{"formula": "SrZn2GeSi", "sg": "I4mm", "xc": "r2SCAN", "density of states within about 0.4 eV of the Fermi level [states/eV per atom]": 0.182}
{"formula": "Ag₂AuVS₄", "sg": "I4̄2m, no. 121", "case": "neutral vanadium on the Au site, 32-site supercell", "xc": "r2SCAN", "density of states within about 0.4 eV of the Fermi level [states/eV per atom]": 0.247, "spin polarisation near the Fermi level [%]": 62.35, "net spin moment of the cell [μB]": 3.991, "largest spin moment on one atom [μB]": 1.915}
{"formula": "Ti₃Cu₂O", "sg": "P4₁32, no. 213", "case": "Ni at the Cu position (NiCu), 1 of 8 replaced", "xc": "LDA", "density of states within about 0.4 eV of the Fermi level [states/eV per atom]": 0.952}
{"formula": "TaW₂Mo₂Si₁₀", "sg": "I4/mmm, no. 139", "xc": "rev-vdW-DF2", "density of states within about 0.4 eV of the Fermi level [states/eV per atom]": 0.181}
{"formula": "Hf₃Zr₄TiN₈", "sg": "P3m1, no. 156", "xc": "HISS", "density of states within about 0.4 eV of the Fermi level [states/eV per atom]": 0.198}
{"formula": "Sr2Ir2GaGe", "sg": "P4mm", "case": "In substituting for Ge, 1 in 4", "xc": "PBEsol", "density of states within about 0.4 eV of the Fermi level [states/eV per atom]": 0.460}
{"formula": "Pt₂CuZn", "sg": "R3̄m, no. 166", "case": "neutral Pt vacancy (VPt), 36-site supercell", "xc": "HSE06", "density of states within about 0.4 eV of the Fermi level [states/eV per atom]": 0.356}
{"formula": "Sr4Ti4O11", "sg": "Pmm2", "case": "neutral Sr vacancy (site 1 of 4), 38-atom cell", "xc": "optB88-vdW", "density of states within about 0.4 eV of the Fermi level [states/eV per atom]": 0.223, "spin polarisation near the Fermi level [%]": 22.83, "net spin moment of the cell [μB]": 1.828, "largest spin moment on one atom [μB]": 0.238}
{"formula": "Sc₅Si₃", "sg": "P6₃/mcm, no. 193", "xc": "PBEsol", "density of states within about 0.4 eV of the Fermi level [states/eV per atom]": 0.698}
{"formula": "RuCo₄Cu₉", "sg": "P6̄m2, no. 187", "xc": "HISS", "density of states within about 0.4 eV of the Fermi level [states/eV per atom]": 0.297, "spin polarisation near the Fermi level [%]": -18.97, "largest spin moment on one atom [μB]": 1.905}
{"formula": "Y₆BiO₁₂", "sg": "R3̄, no. 148", "case": "N at the O position (NO) (4-fold site), 8.33% N doping", "xc": "LDA", "density of states within about 0.4 eV of the Fermi level [states/eV per atom]": 0.051}
{"formula": "Y₂Zn₂In", "sg": "P4/mbm, no. 127", "xc": "LDA", "density of states within about 0.4 eV of the Fermi level [states/eV per atom]": 0.785}
{"formula": "hexagonal Ti₃Sn", "case": "Ag at the Sn position (AgSn), 8.33% Ag doping", "xc": "PBEsol", "remark": "doubtful: the average over energy may be far from the value at the Fermi level itself, and can even change the other way", "density of states within about 0.4 eV of the Fermi level [states/eV per atom]": 1.194}
{"formula": "Ba₂Mg₄Sn₃Sb", "sg": "P4̄m2, no. 115", "case": "neutral Ar at an interstitial site (Arᵢ), 30-site supercell", "xc": "r²SCAN+SOC", "remark": "doubtful", "density of states within about 0.4 eV of the Fermi level [states/eV per atom]": 0.223}
{"formula": "In2SbSe", "sg": "P4/mmm", "case": "Bi substituting for In (next to 2 Sb and 4 Se), 1 in 16", "xc": "r²SCAN-L", "density of states within about 0.4 eV of the Fermi level [states/eV per atom]": 0.322}
{"formula": "SrLaO", "sg": "P-1", "case": "neutral La vacancy (site 1 of 2), 36-atom cell", "xc": "r2SCAN", "density of states within about 0.4 eV of the Fermi level [states/eV per atom]": 0.802}
{"formula": "Cs₂BiF₆", "sg": "P3̄m1, no. 164", "xc": "PBEsol", "remark": "doubtful: the average over energy may be far from the value at the Fermi level itself, and can even change the other way", "density of states within about 0.4 eV of the Fermi level [states/eV per atom]": 0.304}
{"formula": "WP2", "sg": "C2/m", "case": "Cl substituting for P (8-fold site), 4.17% Cl", "xc": "rev-vdW-DF2", "density of states within about 0.4 eV of the Fermi level [states/eV per atom]": 0.334}
{"formula": "TiHf₂C₂N", "sg": "P3m1, no. 156", "case": "Se at the C position (SeC) (next to 3 Hf and 3 Ti), 1 of 8 replaced", "xc": "r2SCAN", "density of states within about 0.4 eV of the Fermi level [states/eV per atom]": 0.276}
{"formula": "L21 MnCo₂Sn", "case": "Ni at the Co position (NiCo), 1 of 16 replaced", "xc": "r2SCAN", "density of states within about 0.4 eV of the Fermi level [states/eV per atom]": 0.466, "net spin moment of the cell [μB]": 41.93, "largest spin moment on one atom [μB]": 3.510}
{"formula": "Sc₄SiTe₃", "sg": "I4/mmm, no. 139", "xc": "HISS", "density of states within about 0.4 eV of the Fermi level [states/eV per atom]": 0.352}
{"formula": "Hf3ZrPd2", "sg": "P4mm", "case": "neutral Zr-on-Hf antisite (next to 9 Hf and 5 Pd), 24-atom cell", "xc": "WC", "density of states within about 0.4 eV of the Fermi level [states/eV per atom]": 0.692}
{"formula": "PtAl₄Si", "sg": "P4/mmm, no. 123", "case": "Cu at the Si position (CuSi), 1 of 4 replaced", "xc": "PBEsol", "density of states within about 0.4 eV of the Fermi level [states/eV per atom]": 0.269}
{"formula": "Ta2Si", "sg": "I4/mcm", "case": "Mg substituting for Si, 25% Mg", "xc": "v2-sregTM", "density of states within about 0.4 eV of the Fermi level [states/eV per atom]": 0.610}